First-principles data

Crystal	Space group	Theory	Result
Ti3RhN	Pm-3m, #221	r2SCAN meta-GGA	enthalpy of formation -1.13 eV per atom
KYTi2O6	C2/c, #15	r2SCAN+SOC	energy separation of the spin-split valence bands 0.00 meV; α (VB spin splitting) 0.00 eV Å; spin splitting of the conduction band 0.00 meV; conduction-band spin-splitting coefficient α 0.00 eV Å
RbGd(SO4)2	P2/c, #13	r2SCAN meta-GGA	energy above the convex hull 0.0 meV/atom; energy of cohesion 5.03 eV per atom; D_calc 4.06 g/cc
Pr2SnI2	P-3m1, #164	r2SCAN+rVV10	nearest-neighbour Pr–Sn distance 3.16 Å; nearest-neighbour Pr–I distance 3.28 Å